Calculated properties

[EAM (force field)] FeCo2Al3 (P4/mmm): volume = 13.1 A^3/atom